Simulation summary

formula  symmetry  theory  a-axis length [Å]  ρ [g/cm3]  mean nearest-neighbor separation [Å]  average distance between Bi and its 4 nearest neighbours [Å]
InBi  F-43m  DFT (r2SCAN)  6.757  6.972  2.926  2.926